Calculations on Ti(CO3)2 (titanium(IV) carbonate) (No. 205) (temperature: 300) with r2SCAN yield a lattice thermal conductivity along c at 300 K by the Boltzmann equation in r2SCAN of 1.40 W/(m K).
With r2SCAN, we obtain for Ga3SiCN3 (No. 6) (temperature: 300, grain: 1000) a lattice thermal conductivity along c at 300 K by the Boltzmann equation in r2SCAN of 125.73 W/(m K).
Calculations on Cd2ScSbO6 (No. 14) (temperature: 300) with r2SCAN yield a lattice thermal conductivity along c at 300 K by the Boltzmann equation in r2SCAN of 4.09 W/(m K).
Calculations on CaSc2Te4 (C2/m) (temperature: 300) with r2SCAN yield a lattice thermal conductivity along c at 300 K by the Boltzmann equation in r2SCAN of 2.93 W/(m K).
Calculations on Y3GaO6 (No. 36) (temperature: 300, grain: 1) with r2SCAN yield a lattice thermal conductivity along c at 300 K by the Boltzmann equation in r2SCAN of 7.20 W/(m K).
Calculations on AgCuZnSiTe4 (No. 82) (temperature: 300) with r2SCAN yield a lattice thermal conductivity along c at 300 K by the Boltzmann equation in r2SCAN of 2.98 W/(m K).
With r2SCAN, we obtain for NaBe4P3 (R-3m) (temperature: 300) a lattice thermal conductivity along c at 300 K by the Boltzmann equation in r2SCAN of 3.00 W/(m K).
Calculations on chalcopyrite magnesium germanium diarsenide with r2SCAN yield a lattice thermal conductivity along c at 300 K by the Boltzmann equation in r2SCAN of 17.08 W/(m K).